| Compound | Space group | Case | Functional | Remark | Result |
|---|---|---|---|---|---|
| ordered LiIn0.5Al0.5Se0.5S1.5 | P1, No. 1 | -1.6% biaxial strain in the (001) plane | HSE06 | - | calculated minimum vertical band gap 3.771 eV; strain energy E_s 1.588 meV/atom; ⟨σ_∥⟩ (tension positive) -0.737 GPa |
| Sn3Ge3SeS3Te2 | Cm | - | HSE06 | - | calculated energy gap 0.31 eV |
| GaAl3N3P | Amm2, No. 38 | - | PET-OMat-S (machine-learned potential) | - | bulk elastic modulus 138 GPa |
| RbBiSeTe | R3m, No. 160 | - | PET-MAD-S 1.6 (machine-learned potential) | without LO-TO splitting | highest phonon wavenumber at q = 0 (without LO–TO splitting) 141 cm^-1 |
| ZnPb3S2Se2 | Pmm2, No. 25 | - | HSE06 | - | calculated minimum vertical band gap 0.631 eV |
| TiCoSi | P4/nmm, No. 129 | at 10 GPa | PBEsol | - | DOS near E_F (about ±0.2 eV) 0.806 states/eV per atom |
| AlGe2Sb | I-42d, No. 122 | +0.8% biaxial strain in the (001) plane | LAK | - | strain energy E_s 1.111 meV/atom; ⟨σ_∥⟩ (tension positive) 0.783 GPa |
| Zr3ZnN | Pm-3m | - | LDA | - | V/N 16.7 Å3/atom |
| β-BaHfP2O8 | - | +0.75% biaxial strain in the (0001) plane | MACE-MPA-0 (machine-learned potential) | - | strain energy E_s 1.123 meV/atom; ⟨σ_∥⟩ (tension positive) 1.519 GPa |
| Mg2TiCd | P4/mmm | - | LDA | not the ground state; doubtful | ΔH_f 0.03 eV atom⁻¹ |
| SrPt2ZnCd | I-4m2 | on the lattice of SrPt2ZnIn | optPBE-vdW | - | DOS near E_F (about ±0.2 eV) 0.391 states/eV per atom |
| TaAl | P4/nmm, No. 129 | on the lattice of WAl | r2SCAN+SOC | - | DOS near E_F (about ±0.2 eV) 0.688 states/eV per atom; average Fermi velocity 4.502 10⁵ m/s |
| Na3ClF2 | P-3m1, No. 164 | - | LDA | - | arithmetic mean of the Voigt and Reuss shear moduli 27.67 GPa; Hill-averaged Young's modulus 69.14 GPa; elastic modulus C11 81.98 GPa; elastic modulus C12 28.55 GPa; elastic modulus C13 30.95 GPa |
| CdScAsSe | R3m, No. 160 | - | LDA | - | hole conductivity effective mass (directional harmonic mean) 1.539 m_0; arithmetic mean of the Voigt and Reuss shear moduli 9.21 GPa; Hill-averaged Young's modulus 26.29 GPa; elastic modulus C11 76.91 GPa; elastic modulus C12 54.67 GPa |
| InMnVBr6 | P312, No. 149 | - | PBEsol | - | ΔH_f -0.89 eV atom⁻¹ |
| elpasolite-type Cs2NaAlF6 | - | -1% biaxial strain in the (001) plane | LDA | - | strain energy E_s 0.632 meV/atom; ⟨σ_∥⟩ (tension positive) -0.694 GPa |